First-principles data

Crystal & System & Functional & Remark & Binding energy E$_b$ of the molybdenum 3d5/2 level with respect to the Fermi energy after calibration to one experimental line [eV] & Mo 3d5/2 BE shift from the substrate signal [eV] \\
\hline
clean Mo(110) & surface Mo atom (bonded to 10 Mo, and to 2 C and Ru of the adsorbate; 0.1 Å above the adsorbate-free surface's top heavy atom) beside intact adsorbed (benzene)(1,3-cyclohexadiene)ruthenium, adsorbate coverage of 0.89 per nm² & PBEsol ΔSCF on r2SCAN+rVV10 geometries & its lab check passed, but had no case like this; partly dissociated, with a bond stretched by over 18% & 227.93 & 0.04 \\